DFT results

Within Stillinger-Weber (force field), ordered Cd<sub>0.5</sub>Zn<sub>0.5</sub>Se<sub>0.5</sub>Te<sub>0.25</sub>S<sub>0.25</sub> (P31m) is found to have a compression modulus of 65 GPa.
NaTl-type LiCd was studied in PBEsol, where its N(E) within ~0.2 eV of E<sub>F</sub> equals 0.323 states/eV per atom, its mean Fermi velocity ⟨v<sub>F</sub>⟩ equals 10.42 10⁵ m/s, its ħω_p (directional average) equals 7.369 eV and its bulk resistivity × MFP, directional mean equals 9.937 10⁻¹⁶ Ω m².
YBa<sub>2</sub>Cu<sub>3</sub>O<sub>7</sub> (Pmmm) was studied in PBEsol, where its N(E) within ~0.4 eV of E<sub>F</sub> equals 0.322 states/eV per atom.
Within LDA, ordered ZnGe<sub>0.25</sub>Si<sub>0.75</sub>As<sub>2</sub> (P-4) is found to have a calculated smallest valence-to-conduction band gap at the same k-point of 0.812 eV.